AgAu (Pmma) was studied in r2SCAN+SOC, where its electronic DOS in a window of about ±0.2 eV centered on the Fermi energy equals 0.269 states/eV per atom.

FeSeO (P2_1/c, monoclinic) was studied in PBEsol+DMFT, where its instantaneous d-shell moment (maximum over sites) equals 1.359 μB.

W3Co2Al3 (P-62m) (-1.2% biaxial strain in the (11-20) plane) was studied in SOGGA, where its electronic DOS in a window of about ±0.2 eV centered on the Fermi energy equals 0.636 states/eV per atom, its total energy per atom referenced to zero strain equals 3.398 meV/atom and its average in-plane stress (σxx + σyy)/2 (tensile > 0) equals -2.975 GPa.

Within r²SCAN, Pd9InSn2 (P4/mmm) is found to have a V/N of 16.1 A^3/atom.

α-YSF (P4/nmm) was studied in r²SCAN, where its second-order elastic constant C33 equals 176.7 GPa, its second-order elastic constant C44 equals 59.43 GPa, its VRH Poisson's ratio equals 0.273, its polycrystalline longitudinal sound velocity equals 6.394 km/s, its polycrystalline transverse sound velocity equals 3.574 km/s and its θD from the mean sound velocity equals 467.9 K.

LiLa2FeO6 (R-3) (-2% biaxial strain in the (11-20) plane) was studied in r²SCAN (remark: not the ground state), where its V/N equals 10.9 A^3/atom.

An isolated sheet of MgCl2 (magnesium chloride) (+1% biaxial strain in its plane) was studied in DFT-LDA, where its softest optical mode frequency at q = 0 (negative if unstable) equals 159.3 cm⁻¹.

ordered AlCl0.5Br2.5 (Pm, monoclinic) was studied in r2SCAN+D3(BJ), where its V/N equals 32.6 A^3/atom.

AgCo2Ge4 (R-3m, rhombohedral) was studied in PET-OMat-S (machine-learned potential), where its V/N equals 16.2 A^3/atom.

Within SevenNet-0 (machine-learned potential), LaNiCuSi2 (P4/nmm) (+1.5% biaxial strain in the (001) plane, other dimensions held) is found to have a total energy per atom referenced to zero strain of 5.319 meV/atom and an average in-plane stress (σxx + σyy)/2 (tensile > 0) of 3.297 GPa.

Ni2EuLaO6 (P4/mmm, tetragonal) was studied in r²SCAN, where its electronic DOS in a window of about ±0.2 eV centered on the Fermi energy equals 0.518 states/eV per atom, its spin polarisation of the electronic states near the Fermi level equals 92.74 % and its largest local magnetic moment (spin contribution) equals 6.096 μB.

TiPtAl (P63/mmc) was studied in RPA@r2SCAN, where its formation energy from the elements equals -0.94 eV atom⁻¹.

Cs2BaSn2Te4 (C2/m) was studied in GGA-PBEsol, where its V/N equals 40.7 A^3/atom.

Ba2GeO4 (I4/mmm) was studied in RPA@r2SCAN, where its formation energy from the elements equals -2.62 eV atom⁻¹.

Within PET-OMat-S (machine-learned potential), Cr2Co (Fd-3m) is found to have a formation energy from the elements of 0.28 eV atom⁻¹.

MoV2Te6 (P-6m2, hexagonal) was studied in MS-B86bl, where its largest local magnetic moment (spin contribution) equals 1.138 μB.

Within optB88-vdW, Cd3SbI3 (Pm, monoclinic) is found to have a CBM effective mass of 0.14 mₑ.

InB3NP3 (Pm, monoclinic) (at 3 GPa) was studied in LAK, where its electronic DOS in a window of about ±0.2 eV centered on the Fermi energy equals 0.170 states/eV per atom.

Zn2CdMg2Se5 (I-4m2, tetragonal) was studied in r²SCAN, where its CBM effective mass equals 0.16 mₑ.

Within PET-OMat-S (machine-learned potential), NiCaSi2 (Cmcm, orthorhombic) is found to have a softest optical mode frequency at q = 0 (negative if unstable) of 105.6 cm⁻¹.

Within optB88-vdW, GaFe5Mn2 (I4/mmm, tetragonal) is found to have an electronic DOS in a window of about ±0.2 eV centered on the Fermi energy of 1.213 states/eV per atom, a spin polarisation of the electronic states near the Fermi level of 37.19 % and a largest local magnetic moment (spin contribution) of 2.407 μB.

RbLiMoO4 (rubidium lithium molybdate) (P31c, trigonal) (+0.5% biaxial strain in the (0001) plane) was studied in HSE (remark: doubtful), where its hole effective mass mh* harmonically averaged over directions equals 3.800 mₑ.

MnFe3Pt (I4mm) was studied in GGA-PBEsol, where its net magnetic moment μ equals 2.15 Bohr magnetons per atom.

Within r²SCAN, YPdHg (P-62m) is found to have a crystal density of 10.21 g/cm³, an average distance from each atom to its closest neighbor of 2.893 Å, a lattice parameter a of 7.756 Å, a cell length c of 3.710 Å and an avg. NN distance at the Hg site (4 neighbors) of 2.832 Å.